With r2SCAN, we obtain for Ca2Au2Sn3 [C2/m] a formation enthalpy of -0.56 eV atom⁻¹.